With r²SCAN with HSE06 band edges, we obtain for Ge on Zr's site in monoclinic ZrO2 [P21/c] (in the growth that favours it most, with chemical potentials relative to the elements of -3.38 eV for Ge and -9.04 eV for Zr) (remark: not checked against measurements) a formation energy at the VBM for charge state +2 of -0.22 eV, a formation energy at the VBM for charge state 0 of 1.42 eV, a formation energy at the VBM for charge state -1 of 5.39 eV, a formation energy at the VBM for charge state -2 of 8.90 eV and a defect formation enthalpy with the Fermi energy at midgap of 1.42 eV.